PBEsol predicts that In<sub>6</sub>N<sub>5</sub>As (P31m) has a lowest optical phonon frequency at Γ (imaginary shown as negative) of 69.89 1/cm.
HISS predicts that CuIn<sub>2</sub>SnBi (P3m1) has a lowest optical phonon frequency at Γ (imaginary shown as negative) of 37.87 1/cm.
PET-OMat-S (machine-learned potential) gives FeIr<sub>7</sub> (Fm-3m) (remark: not the ground state) a lowest optical phonon frequency at Γ (imaginary shown as negative) of 88.46 1/cm.
r2SCAN predicts that Ca<sub>2</sub>ScTaO<sub>6</sub> (P4/mmm) has a lowest optical phonon frequency at Γ (imaginary shown as negative) of -224.8 1/cm.